First-principles data

Task: estimate the r²SCAN+rVV10 result for Co₂MnIn [Fm-3m, cubic].
Answer: V/N 13.3 Å3/atom

Q: What does DFT-PBEsol give for CuAl₂Se₃I [Cm, monoclinic] (at 4 GPa)?
A: The V/N is 22.8 Å3/atom.

Q: What does DFT-PBEsol give for K2MgSiTe4 [I-4]?
A: The static k value is 12.4.

Q: What does DFT-r2SCAN give for HfTi₂Si₆ [C222, orthorhombic]?
A: The mass density is 5.554 g/cm3, the mean nearest-neighbour (NN) spacing is 2.580 angstrom, the unit-cell parameter a is 4.818 angstrom, the length of lattice vector b is 8.267 angstrom, the c-axis lattice parameter is 6.646 angstrom and the avg. NN distance at the Ti site (10 neighbors) is 2.704 angstrom.

Task: estimate the PET-OMAD-S (machine-learned potential) result for MgLaCu2 [Fm-3m] (+2.4% biaxial strain in the (111) plane) (remark: without LO-TO splitting).
Answer: top zone-centre optical mode 223 cm^-1

Q: What does r²SCAN+rVV10 give for SnSiO4 [P2221]?
A: The heat of formation is -2.21 eV/atom.

Task: estimate the DFT (LDA) result for Mg2CuGaSe4 [I-42m].
Answer: me* 0.12 m_0

Q: What does DFT-r2SCAN give for FePd₃ [I4/mmm, tetragonal]?
A: The DOS near EF (about ±0.2 eV) is 0.517 states/eV per atom, the ⟨vF⟩ is 3.891 10⁵ m/s, the spin polarisation of the electronic states near the Fermi level is -41.69 % and the maximum local spin moment is 3.538 Bohr magnetons.
Experiment gives FePd3 (AuCu3 type, Pm-3m) an ordered moment of 2.73 μB (for Fe, literature value, atomic order possibly incomplete).